Simulation summary

Formula	Space group	Functional	V/N [Å³ per atom]
La4RhLi3	Pmm2	r²SCAN	29.0
rhombohedral CsCN	R3m, No. 160	r²SCAN	25.4
Sc5AsS4	Immm	LDA	17.1
Mg4SnSiO8	P3m1	rigid-ion Morse (force field)	11.7